| compound | space group | case | theory | remark | result |
|---|---|---|---|---|---|
| LaMnPS | P4/nmm | at 12 GPa | PBEsol | - | cell volume per atom 16.4 Å3/atom |
| Cs₃Rb₅O₄ | #160 | - | SevenNet-0 (machine-learned potential) | doubtful: it relaxed to a cell whose proportions differ from the given one's by over 8% | configurational energy relative to the ordered Cm structure containing 58% unlike pairs -0.683 meV atom⁻¹ |